As measured, CdIn2Se4 (α) has a band gap of 1.61 eV (83 K, indirect, unpolarized, photoconductivity). rhombohedral CdIn2Se4 (space group #166) was studied in HSE06+D3, where its calculated band gap equals 0.77 eV.

Within DFT (r2SCAN), trigonal Pr2Ti3O9 (space group #165) is found to have an energy of formation of -3.48 eV/atom.

Within DFT (r2SCAN), Re6OsCN2 (space group P-6m2) is found to have an energy of formation of -0.05 eV/atom.

orthorhombic Bi2ZnO5 (space group #61) was studied in the study of doping limits (r2SCAN, against HSE06's band edges), where its n-type doping limit below the conduction-band bottom equals -0.57 eV and its p-type doping limit above the valence-band top equals 0.59 eV.

monoclinic ordered Cd0.5Zn0.5P2 (space group #14) was studied in DFT (r2SCAN), where its energy of formation equals -0.27 eV/atom.

Within r2SCAN+rVV10, trigonal GaTa4Se9 (space group #156) is found to have a volume of 29.5 Å³/atom.

PtGaGe (space group F-43m) was studied in DFT (r2SCAN), where its bulk modulus equals 133 GPa.

Experiment gives Zn2SnO4 (spinel, Fd-3m) a density of 6.393 g/cm³ (X-ray density). Within r2SCANh, inverse spinel Zn2SnO4 (space group #74) is found to have a calculated least direct gap of 2.57 eV, a calculated band gap with spin-orbit coupling of 2.57 eV, a density of 6.47 g/cm³ and an energy above competing phases of 19 meV/atom.